Simulation summary

MnCrBr4 (space group No. 43) by r²SCAN+U+rVV10 → mass per unit volume 4.46 g/cm^3, E_hull (compound itself excluded from the hull) 40 meV atom⁻¹